Computed values

Crystal & Symmetry & System & Functional & Remark & Result \\
\hline
ordered BeSn0.5Ge0.5P2 & I-4 & lead-for-germanium substitution (PbGe), 1 of 4 replaced & HSE06 & - & substitution energy 1.17 eV \\
Al1 O6 Sb1 Zn2 & R3 & - & SevenNet-l3i5+D3(BJ) (machine-learned potential) & - & elastic constant C44 88.88 GPa; Poisson's ratio (Hill average) 0.289; longitudinal speed of sound in a polycrystal 7.232 km/s; transverse speed of sound in a polycrystal 3.939 km/s; elastic Debye temperature 602.6 K \\
ordered W0.25Mo0.75Se2 & Cm & - & HSE06+D3(BJ) & - & calculated band gap 1.40 eV \\
Cl3 F1 H2 Na6 & Cm & - & PBEsol & doubtful & hole mass (harmonic mean over directions) 2.236 m_e \\
SrCuGaSi2 & I-4m2 & neutral Cu-on-Si antisite, 25-atom cell & r2SCAN & - & density of states within about 0.4 eV of the Fermi level 0.229 states/eV per atom \\
B1 La1 Pt1 Rh2 & P4/mmm & neutral vacant boron site (VB), 30-atom simulation cell, with respect to the elemental phases & optB88-vdW & doubtful: it includes the strain energy of another functional's geometry & formation energy 0.55 eV \\
Ag2 Rb2 Se2 Te2 Zr1 & C2 & - & HSE06 & - & calculated widest gap near the Fermi level 2.430 eV; calculated gap between filled and empty levels 2.430 eV \\
tetragonal BaMoO4 & - & cadmium-for-molybdenum substitution (CdMo), 1 of 4 replaced & r2SCAN & - & substitution energy 12.31 eV \\